Calculated properties

Crystal; Symmetry; Case; Method; Remark; Result
WVO4; P-6m2; As substituting for O (next to 3 W), 1 in 16; DFT-PBE; -; "N(E) within ~0.4 eV of E_F 0.352 states/eV per atom; spin polarization around the Fermi energy -23.07 %; total magnetic moment per cell 2.087 μB; largest on-site spin moment 0.653 μB"
cubic ZrC; -; -; WC; -; N(E) within ~0.4 eV of E_F 0.166 states/eV per atom
Al3S4; I41/amd; Pb on the Al site (Pb(Al)) (6-fold site), on 1 of 12 sublattice sites; DFT-PBEsol; -; N(E) within ~0.4 eV of E_F 0.213 states/eV per atom
ScCu2N2I; P-6m2; neutral vacancy on the Sc sublattice (V(Sc)), 24-atom simulation cell; rev-vdW-DF2; doubtful: a reported test of magnetic order or of stability may not show what is said of it; N(E) within ~0.4 eV of E_F 0.548 states/eV per atom
δ-NbNi3; -; Mo on the Nb site (Mo(Nb)), on 1 of 8 sublattice sites; DFT-PBEsol; -; N(E) within ~0.4 eV of E_F 0.685 states/eV per atom
Fe; Fm-3m; -; WC; doubtful; N(E) within ~0.4 eV of E_F 1.594 states/eV per atom
MgAu2PbSn2; R3m; -; DFT-r2SCAN; -; N(E) within ~0.4 eV of E_F 0.394 states/eV per atom
CaMgNi4; F-43m; Au on the Ni site (Au(Ni)), on 1 of 16 sublattice sites; DFT (LDA); -; N(E) within ~0.4 eV of E_F 0.867 states/eV per atom